Calculated properties

At the EV93 level, ScPdAs in F-43m shows an optical anisotropy Δn (n_e − n_o) of 0.000.
According to DFT-HSE06, CdSnZn2Te4 in I-4 (+1.5% uniaxial strain along [001]) has a length of lattice vector a of 6.546 Å, a c of 12.89 Å, a ρ_calc of 5.245 g/cc, an average nearest-neighbor distance ⟨d_NN⟩ of 2.753 Å, a shortest Sn–neighbor distance in the first coordination shell of 3.083 Å and a maximum distance from Sn to its first-shell neighbors of 3.083 Å.
According to DFT (LDA), Hf2N2Se in P-3m1 (remark: without LO-TO splitting) has an ω_max(Γ) of 616 cm-1.
At the DFT-HSE06 level, Nb3W3AlSn in R3 shows an elastic stiffness coefficient c33 of 315.8 GPa, an elastic stiffness coefficient c44 of 118.6 GPa, a polycrystalline Poisson's ratio ν (Hill average) of 0.310, a polycrystalline longitudinal sound velocity of 5.363 km/s, a v_t (polycrystal) of 2.814 km/s and a Debye temperature from elastic constants of 365.8 K.
According to DFT-HSE06, MgV2S4 in C2/m (remark: doubtful: a missing or small moment may come from starting with too little spin, or none) has a ΔE_f of -1.21 eV per atom.
At the r²SCAN+rVV10 level, AuAlS2 in P2/c (ε_[001] = +0.75%, uniaxial) shows a volume per atom of 18.6 Å³ per atom.
According to r²SCAN+rVV10, SnCdSeTe in Pmc21 has a bulk modulus B_0 of 35 GPa.
At the DFT-PBEsol level, Mg6TiO8 in Fm-3m (remark: without LO-TO splitting) shows an ω_max(Γ) of 650 cm-1.